Computed values

PBEsol at r2SCAN's lattice predicts that nitrogen at an interstitial site in InGaZnO$_{4}$ [P2/m, monoclinic] (Ga and Zn ordered in rows, charge 0, C1 but nearly Cs symmetry, local vibrational mode: the highest of 2, mainly a stretch of O-N) (remark: its lab check passed, but had no case like this) has a harmonic wavenumber ν̃ of 1174 cm^-1.